DFT results

When the reaction B-O + CH3OH → B-OCH3 + H-O of one molecule with one B-O bond in borophosphosilicate glass with three B and two P to 14 Si (modelled as Si28B6P4O75) (at one 1.38 Å bond picked for a low transition state, with the attacked B bonded to 3 O, and the leaving O to 1 B and 1 Si at an angle of 127° to the bond, in the product) is calculated with r2SCAN+rVV10 (remark: the glass is a bond-switching model), the attacked-B Bader charge is 2.42 e, the Bader charge on the leaving O atom is -1.48 e, the Bader charge of the molecule-derived O is -1.40 e and the Bader effective charge of the H atom that undergoes transfer is 0.66 e.